Crystal  Symmetry  Case  Functional  Remark  Result
wurtzite AlN  P6₃mc  point defect Ag_Al, q = +1, S = 3/2, without phonon–carrier scattering, n_def = 1×10²⁰ cm⁻³  HSE06 (partly with r2SCAN force constants) + T-matrix and Boltzmann transport  the same calculation in r2SCAN missed its lab check on dopants that give free carriers; the defect's scattering is probably a little low; leaves out scattering by the defect's spin or reorientation; from a small supercell, whose images affect the defect strongly  in-plane (⊥ c) lattice thermal conductivity at room temperature 118 W m⁻¹ K⁻¹; phonon thermal conductivity parallel to the c-axis at room temperature 123 W m⁻¹ K⁻¹
cubic InAs  F4̄3m  point defect Au_In, neutral defect with 2 unpaired electrons, concentration 1 × 10²⁰ cm⁻³  r2SCAN + T-matrix and Boltzmann transport  this method missed its lab check; leaves out scattering by the defect's spin or reorientation; the host's gap nearly or wholly closes in this functional; sensitive to a small gap between the defect's levels  LTC at room temperature with the defect modelled solely by its mass difference ΔM 17.6 W m⁻¹ K⁻¹; lattice thermal conductivity at room temperature with defect scattering from force-constant changes only 10.1 W m⁻¹ K⁻¹